{"compound": "NbTaCr₂Se₈", "space_group": "Pm", "method": "LDA", "remark": "doubtful: it includes the strain energy of another functional's geometry", "formation energy [eV per atom]": -0.59}
{"compound": "MoNaO₂", "space_group": "R-3m", "method": "RPBE", "density of states within about 0.2 eV of the Fermi level [states/eV per atom]": 0.272, "mean Fermi velocity [10⁵ m/s]": 6.445}
{"compound": "Si₃H", "system": "neutral H vacancy (V_H) in a sheet, H-rich environment, 32 atoms per supercell", "method": "SevenNet-0 (machine-learned potential)", "formation energy [eV]": 0.62}
{"compound": "Co₄Ti₄Sb₃As", "space_group": "P-43m", "method": "PBE", "remark": "doubtful", "mean electronic relative permittivity": 20.38, "long-wavelength refractive index (mean over directions)": 4.514}